methylated amorphous SiO2 (a model of SiOCH), with 2.8 Si-CH3 and 1.4 OH per nm², reaction O-H* + Hf(MeCp)2Me2 → O-Hf(MeCp)2Me* + CH4 (Hf(MeCp)2Me2 = dimethylbis(methylcyclopentadienyl)hafnium), 1.45 nm² cell, gas at 10 Pa
functional: transition-state theory on HSE06-D3(BJ)//r2SCAN+rVV10
remark: r2SCAN+rVV10 missed its lab check on sticking probabilities; one patch of a glass that a learned potential made; the slab may have a lower form
kB T² d ln k/dT for the reaction from the adsorbed state at 250 °C: 0.42 eV
log10 of the first-order rate constant for reaction of the adsorbed species, in s⁻¹, at 250 °C: 7.2
log10 kr (reverse reaction, kr in s⁻¹) at 250 °C: -12.7
log10 of the reactive sticking coefficient at 250 °C: -2.5

amorphous HfO₂ with 6.7×10¹⁴ OH/cm², reaction O-H* + Hf(NMe2)4 → O-Hf(NMe2)3* + HNMe2 (Hf(NMe2)4 = tetrakis(dimethylamido)hafnium) at a full inhibitor layer of aniline (bound by aniline + OH* → C6H6N* + H2O; 4.2 per nm²), less one molecule per cell,, supercell area 1.19 nm², p_gas = 10 Pa
functional: transition-state theory on r2SCAN+rVV10
remark: not checked against measurements; a surface atom is drawn up, over an unknown barrier; an unconfirmed saddle; one patch of a glass that a learned potential made; with estimated vibrations
kB T² d ln k/dT for the reaction from the adsorbed state at 250 °C: 1.18 eV
log10 of the first-order pre-exponential factor for reaction of the adsorbed species in s⁻¹ at 250 °C: 9.2
log10 of the first-order rate constant for reaction of the adsorbed species, in s⁻¹, at 250 °C: -2.2
log10 kr (reverse reaction, kr in s⁻¹) at 250 °C: 6.4
log10 of the reactive sticking coefficient at 250 °C: -13.4

amorphous Si₃N₄ with surface densities of 4.3 NH₂ and 4.3 NH per nm², reaction [C2H4S2]H* + HfCl4 → [C2H4S2]HfCl3* + HCl at a full inhibitor layer of 1,2-ethanedithiol (bound by ethanedithiol + NH2* → C2H5S2* + NH3; 3.4 per nm²), less one molecule per cell,, supercell area 1.16 nm², p_gas = 10 Pa
functional: transition-state theory on r2SCAN+rVV10
remark: not checked against measurements; a lower path may exist; its edge-sharing tetrahedra may be unusually reactive; one patch of a glass that a learned potential made; the reference layer relaxed to a lower form; the slab has a lower form; with estimated vibrations
kB T² d ln k/dT for the reaction from the adsorbed state at 250 °C: 1.41 eV
log10 of the first-order pre-exponential factor for reaction of the adsorbed species in s⁻¹ at 250 °C: 13.1
log10 of the first-order rate constant for reaction of the adsorbed species, in s⁻¹, at 250 °C: -0.5
log10 kr (reverse reaction, kr in s⁻¹) at 250 °C: 9.9
log10 of the reactive sticking coefficient at 250 °C: -6.8

clean W(110) surface, reaction HfCp(NMe2)3 → C11H22HfN3* + H* (by C-H scission; HfCp(NMe2)3 = (cyclopentadienyl)tris(dimethylamido)hafnium) at a full inhibitor layer of benzotriazole (bound by benzotriazole → C6H5N3*; 2.0 per nm²), less one molecule per cell,, supercell area 1.48 nm², p_gas = 10 Pa
functional: transition-state theory on optB88-vdW//r2SCAN+rVV10
remark: not checked against measurements; with estimated vibrations
kB T² d ln k/dT for the reaction from the adsorbed state at 250 °C: 0.94 eV
log10 of the first-order rate constant for reaction of the adsorbed species, in s⁻¹, at 250 °C: 4.0
log10 kr (reverse reaction, kr in s⁻¹) at 250 °C: 2.1
log10 of the reactive sticking coefficient at 250 °C: -0.3